Simulation summary

| Compound | Symmetry | Method | Result |
|---|---|---|---|
| rhombohedral MoS₂ | - | r2SCAN+rVV10 | mean Bader charge (Mo) 1.31 e; mean Bader charge (S) -0.66 e |
| SnPd₅La₁₂ | Immm | DFT-r2SCAN | mean Bader charge (La) 0.89 e; mean Bader charge (Pd) -1.73 e; mean Bader charge (Sn) -2.02 e |
| KDyMnSe3 | Cmcm | r2SCAN+rVV10 | mean Bader charge (K) 0.83 e; mean Bader charge (Dy) 1.87 e; mean Bader charge (Mn) 1.01 e; mean Bader charge (Se) -1.24 e |
| Ni₆NbTi | P6̄m2 | DFT-r2SCAN | mean Bader charge (Ti) 1.49 e; mean Bader charge (Nb) 1.28 e; mean Bader charge (Ni) -0.46 e |
| BiSc₇ | Fm3̄m | DFT-r2SCAN | mean Bader charge (Bi) -2.12 e |
| SrNa₃K₃I₈ | R3̄m | r2SCAN+rVV10 | mean Bader charge (K) 0.82 e; mean Bader charge (Na) 0.87 e; mean Bader charge (Sr) 1.54 e; mean Bader charge (I) -0.83 e |
| PdLaCa₂Ba | P4/mmm | DFT-r2SCAN | mean Bader charge (Ba) 0.60 e; mean Bader charge (Ca) 1.13 e; mean Bader charge (La) 0.04 e; mean Bader charge (Pd) -2.90 e |
| Fe₄Zn₃Bi₆O₂₄ | P1̄ | r2SCAN+U | mean Bader charge (Bi) 2.57 e; mean Bader charge (Zn) 1.38 e; mean Bader charge (Fe) 1.96 e; mean Bader charge (O) -1.14 e |
| Ru₂Ca₂BP₂ | C2/m | DFT-r2SCAN | mean Bader charge (Ca) 1.43 e; mean Bader charge (Ru) -0.45 e; mean Bader charge (B) -0.29 e; mean Bader charge (P) -0.84 e |
| LiCs₃I₄ | Cmcm | r2SCAN+rVV10 | mean Bader charge (Cs) 0.81 e; mean Bader charge (Li) 0.90 e; mean Bader charge (I) -0.84 e |
| AlCuNi₄ | P1̄ | DFT-r2SCAN | mean Bader charge (Ni) -0.45 e; mean Bader charge (Cu) -0.18 e; mean Bader charge (Al) 1.97 e |
| cubic FeCsO₂ | - | r2SCAN+U | mean Bader charge (Cs) 0.86 e; mean Bader charge (Fe) 1.77 e; mean Bader charge (O) -1.31 e |
| Be₄K₁₀O₉ | P1̄ | DFT-r2SCAN | mean Bader charge (K) 0.80 e; mean Bader charge (Be) 1.73 e; mean Bader charge (O) -1.66 e |
| Pb3Bi2F12 | P1 | DFT-r2SCAN | mean Bader charge (Pb) 1.63 e; mean Bader charge (Bi) 2.27 e; mean Bader charge (F) -0.78 e |
| Pt6AgSb | Fm-3m | DFT-r2SCAN | mean Bader charge (Pt) -0.25 e; mean Bader charge (Ag) 0.33 e; mean Bader charge (Sb) 1.14 e |
| Ca3Pd2Ge2 | Pbcm | DFT-r2SCAN | mean Bader charge (Ca) 1.36 e; mean Bader charge (Pd) -1.02 e; mean Bader charge (Ge) -1.03 e |
| Pd₅ZrP | P4/mmm | DFT-r2SCAN | mean Bader charge (Zr) 1.84 e; mean Bader charge (Pd) -0.36 e; mean Bader charge (P) -0.06 e |
| AlZnPtRu | F4̄3m | DFT-r2SCAN | mean Bader charge (Ru) -0.96 e; mean Bader charge (Pt) -1.70 e; mean Bader charge (Zn) 0.55 e; mean Bader charge (Al) 2.12 e |
| Zr₃K₂OF₁₂ | R3̄m | DFT-r2SCAN | mean Bader charge (K) 0.92 e; mean Bader charge (Zr) 2.86 e; mean Bader charge (O) -1.28 e; mean Bader charge (F) -0.76 e |
| PtNiCaO₄ | Imma | r2SCAN+U | mean Bader charge (Ca) 1.58 e; mean Bader charge (Ni) 1.31 e; mean Bader charge (Pt) 1.56 e; mean Bader charge (O) -1.11 e |
| AlPt₂Mg₂ | Immm | DFT-r2SCAN | mean Bader charge (Mg) 1.61 e; mean Bader charge (Pt) -2.54 e; mean Bader charge (Al) 1.85 e |
| Y₄SbAsS₂ | P2/m | DFT-r2SCAN | mean Bader charge (Y) 1.76 e; mean Bader charge (Sb) -1.79 e; mean Bader charge (As) -1.95 e; mean Bader charge (S) -1.65 e |
| AlIn₃Cl₆ | Cmc2₁ | r2SCAN+rVV10 | mean Bader charge (In) 0.79 e; mean Bader charge (Al) 2.46 e; mean Bader charge (Cl) -0.81 e |
| C₈H₁₉AlCl₂N₂ | P2₁ | r2SCAN+rVV10 | mean Bader charge (N) -1.39 e; mean Bader charge (H) 0.03 e; mean Bader charge (Al) 2.47 e; mean Bader charge (C) 0.19 e; mean Bader charge (Cl) -0.84 e |
| Al₄Pt₂Co | R3̄m | DFT-r2SCAN | mean Bader charge (Co) -0.72 e; mean Bader charge (Pt) -3.77 e; mean Bader charge (Al) 2.06 e |
| AuI₅ | C2/c | r2SCAN+rVV10 | mean Bader charge (Au) 0.12 e; mean Bader charge (I) -0.02 e |
| ZrBaSe₃ | Pnma | r2SCAN+rVV10 | mean Bader charge (Ba) 1.45 e; mean Bader charge (Zr) 2.06 e; mean Bader charge (Se) -1.17 e |
| CeLi₈S₆ | R3̄ | DFT-r2SCAN | mean Bader charge (Li) 0.89 e; mean Bader charge (Ce) 1.97 e; mean Bader charge (S) -1.51 e |
| Zn₂NiCa₃ | Pnma | DFT-r2SCAN | mean Bader charge (Ca) 1.29 e; mean Bader charge (Ni) -1.24 e; mean Bader charge (Zn) -1.31 e |
| AuCu3-type Pb₃La | - | DFT-r2SCAN | mean Bader charge (La) 1.36 e; mean Bader charge (Pb) -0.45 e |
| InCuHf₂ | P4/mmm | DFT-r2SCAN | mean Bader charge (Hf) 1.00 e; mean Bader charge (Cu) -1.18 e; mean Bader charge (In) -0.82 e |
| Mg₂GdEu | P4/mmm | DFT-r2SCAN | mean Bader charge (Eu) 0.82 e; mean Bader charge (Gd) 0.52 e; mean Bader charge (Mg) -0.67 e |